Computed values

Formula	Space group	Functional	Remark	Formation energy [eV per atom]
Au2CuAl3	#164	PBEsol	-	-0.26
YAu4Ag2	#139	SG4	-	-0.37
Ni4In5Sn3	#215	PBEsol	-	-0.21
K3LaBr6	#12	MACE-MPA-0+D3(BJ) (machine-learned potential)	-	-2.13
BeHg3S4	I-42m	PBEsol	-	-0.40
Ga2AlBAs4	#160	r²SCAN+SOC	-	-0.26
MgPd2In	#225	r²SCAN-L	-	-0.65
Sc3Ru3Ge2Si	#189	HSE06	doubtful: it includes the strain energy of another functional's geometry	-1.08
SrAl2C2	#164	LDA	-	-0.16
In5C3N	#186	WC	doubtful: it includes the strain energy of another functional's geometry	0.77
Cu3InFe2S6	C2	HSE06	not the ground state; doubtful: it includes the strain energy of another functional's geometry	-0.52
Au3GaAlSb5	#160	PBEsol	-	0.08
TiZrGe	Pmm2	rSCAN	doubtful: it includes the strain energy of another functional's geometry	-0.66
TaIrCoAl	#160	MACE-MPA-0 (machine-learned potential)	-	-0.58
TiV3Mo2Ru2N4	C2	LDA	doubtful: it includes the strain energy of another functional's geometry	-0.77
InGa2P3	#186	PBEsol	-	-0.30
NiAgZn5	#123	HSE06	doubtful: it includes the strain energy of another functional's geometry	-0.05
Al7P5Sb2	#160	r²SCAN	-	-0.54
BeCu2PbTe4	#82	PBEsol	-	-0.10
Be3Hg5S6Se2	#156	LDA	-	-0.44
Pb2CdO2I2	C2/m	r²SCAN+rVV10	-	-1.22
Lu2B3C	#44	PBEsol	-	-0.66
BaMgO2	#63	PBEsol	-	-2.61
W8Al3C	#89	MS-PBEl	-	0.34